First-principles data

DFT-r2SCAN predicts that an O atom (bonded to 3 In and 1 Ga; 2.87 Å from the defect) at an O vacancy (charge +2; the missing O was bonded to 3 In and 1 Ga; nearest metals Ga at 2.1 Å, In at 2.2 Å, In at 2.6 Å, In at 2.6 Å and Ga at 3.3 Å) in amorphous oxide of In and Ga in the atomic ratio 2:1 (remark: such values missed their lab check; a learned potential made the glass) has an oxygen-17 quadrupolar coupling C_Q of -1.54 MHz and a quadrupolar asymmetry parameter η$_{Q}$ of 0.50.

RPBE on rescaled r2SCAN geometries gives cleavage through a sheet of Re on Cu sites in the (111) plane of Cu (space group Fm-3m) (4.52 Re per nm² or 1 per 4 primitive cells of the plane, neutral cell, cut between atomic planes 2.06 Å apart) (remark: the same calculation in r2SCAN missed its lab check; may be of another magnetic state) a change in relaxed cleavage energy per rhenium atom (energy of segregation from the crystal to the cleaved surface, negative means embrittlement) of 0.58 eV and a change in relaxed work of separation ΔW$_{sep}$/W$_{sep}$,0 relative to the pure crystal of 17.9 %.

r2SCAN+rVV10 predicts that a free-standing (001) film of 6 cation layers cut from brookite (Pbca) TiO2 (indexed on a 9.2 × 5.4 × 5.1 Å cell, with 5 H2O taken up on each face per 50 Å² cell) (remark: not checked against measurements; some molecules are loosely bound and turn easily; sensitive to the arrangement of H) has an average cation Bader charge in cation layer 1 (counted from the surface with the higher vacuum level) of 2.35 e, an average cation Bader charge in cation layer 2 (counted from the surface with the higher vacuum level) of 2.35 e, an average cation Bader charge in cation layer 3 (counted from the surface with the higher vacuum level) of 2.35 e, an average cation Bader charge in cation layer 4 (counted from the surface with the higher vacuum level) of 2.35 e, an average cation Bader charge in cation layer 5 (counted from the surface with the higher vacuum level) of 2.35 e and an average cation Bader charge in cation layer 6 (counted from the surface with the higher vacuum level) of 2.35 e.

harmonic transition-state theory on RPBE//rev-vdW-DF2 predicts that loss of a C atom from CCN* to the Ru(0001) surface, leaving CN* + C* has a log10(k$_{1}$/s⁻¹), forward step, T = 200 °C of 1.0, a log10(k$_{1}$/s⁻¹), forward step, T = 300 °C of 3.0, a log10(k$_{1}$/s⁻¹), forward step, T = 400 °C of 4.4 and a log10(k$_{rev}$/s⁻¹) at 300 °C, per site at unit coverages of 0.4.

ωB97M-V/SMD//B3LYP-D4 gives the aqueous cleavage of the Si-O bond of Si(OH)3-OH by NH2OH (by its O) (explicit solvation by 3 further H2O, 1 mol dm⁻³ etchant, by an associative mechanism) (remark: this method missed its lab check; in ωB97M-V/SMD it lies below a neighboring minimum, so is no barrier from that side) a ΔG(TS3, Si–O cleavage) vs. separated reactants at 25 °C of 69.1 kJ/mol.

r2SCAN on r2SCAN+rVV10 geometries predicts that 2H-WS$_{2}$ (P63/mmc) with a substitutional N_S density of 7.7×10²⁰ cm⁻³ (2.08% of the S sublattice) (bulk layered material, ordered neutral dopants, lattice constants fixed at pristine r2SCAN+rVV10 values, SOC neglected) (remark: not checked against measurements) has a ΔE$_{C}$ on doping, lowest sublevel of the split edge of 0.023 eV, a lowest-sublevel spectral weight of the split conduction band minimum (CBM) of 52 %, a dopant-induced shift of the second-lowest CBM sublevel of 0.075 eV, a spectral weight of the second-lowest CBM-derived level of 28 %, a ΔE on doping (3rd-lowest sublevel of the split CB edge) of 0.198 eV and a spectral weight of the third-lowest level into which the conduction band edge splits of 14 %.

B2GP-PLYP-D3(BJ)//ωB97X-D3(BJ) gives the gas-phase dissociative electron attachment e⁻ + GeHMeCl → GeHCl⁻ + CH3 (remark: not checked against measurements) a minimum energy thermochemically required for the reaction at 0 K of 0.50 eV.

rev-vdW-DF2//r2SCAN+rVV10 predicts that the N adatom on mixed NH$_{2}$/NH$_{3}$-terminated GaN(0001), 3:1 NH$_{2}$:NH$_{3}$ on the top Ga atoms (coverage 0.95 per nm², reacted: N2H2 (with NH2 from the surface, on Ga)) (remark: not checked against measurements; the slab has an unscreened polarization field; other products may be lower) has a reactive adsorption energy from the gas (negative if exothermic) of -2.84 eV.